## Bi2Mg2Li in #164
r2SCAN+rVV10 results
net moment: 0.00 μB per atom